Within r²SCAN on HSE06 geometries, Au_Ga in cubic gallium phosphide (charge -1, spin 1/2, about Cs symmetry, nucleus: P with 4 Ga at 2.36 to 2.38 Å, 7.69 Å from the atom with the most spin, mean of 2 alike) is found to have a spin-up minus spin-down electron count in the atom's Voronoi cell of 0.025 electrons.